Computed values

crystal	space group	system	functional	result
CuAu-type In₀.₅Ga₀.₅As	-	neutral In_Ga defect, 32-atom supercell	PBEsol	average outward displacement of the defect's nearest neighbors 0.128 Å; largest host-atom relaxation distance 0.128 Å
N₂OSi₂	Cmc2₁	(010) facet, 5.5 Å slab	PBE	E_vac − E_CBM 3.73 eV
ordered GaP₀.₅Sb₀.₅	P3m1	(112̄0) facet, 8.3 Å slab	PBE	VBM depth below vacuum 4.94 eV
N₂NbTi	P6̄m2	(112̄0) facet, 4.4 Å slab	PW91	work function 3.29 eV
TaWC	P3m1	(11-20) surface, 6.1 Å film	PBEsol	D(E) averaged from about 0.2 eV below to about 0.2 eV above E_F 0.726 states/eV per atom
CGeSi₂	Pmn2₁	(100) facet, 11.7 Å slab	LDA	work function 4.96 eV
ferroelectric LiNbO3	R3c	(11-20) surface, 5.1 Å film	SevenNet-0 (machine-learned potential)	specific surface energy 0.76 J/m²
Ga₂InN₃	P3m1	neutral V_Ga defect (site 1 of 4), pure-element reservoirs, 36-atom supercell	PET-OMat-S (machine-learned potential)	ΔE_f 6.57 eV
orthorhombic CaO₃Sn	-	(001) facet, 11.2 Å slab	rigid-ion Morse (force field)	specific surface energy 1.78 J/m²
simple cubic Ge	-	Si_Ge defect, 1/32 substitution	GFN1-xTB (tight binding)	D(E) averaged from about 0.4 eV below to about 0.4 eV above E_F 0.489 states/eV per atom
ordered W₀.₅Mo₀.₅B₂	R3m	neutral V_B defect (site 3 of 4), 24-atom supercell	PW91	D(E) averaged from about 0.4 eV below to about 0.4 eV above E_F 0.281 states/eV per atom
hexagonal NbSi₂	-	(0001) facet, 11.0 Å slab	PBE	mean NN distance 2.591 Å; film thickness (nucleus to nucleus) 8.896 Å; minimum nearest-neighbour distance 2.563 Å